{"compound": "CsC8 (cesium graphite)", "space_group": "No. 191", "system": "(10-10)-oriented surface, 4.3-Å-thick slab", "method": "LDA", "remark": "doubtful: it includes the strain energy of another functional's geometry", "surface energy [J/m²]": 2.3}
{"compound": "LaNi2Ge2", "space_group": "I4/mmm", "method": "PBEsol", "average DOS within approximately ±0.2 eV of the Fermi level [states/eV per atom]": 0.795}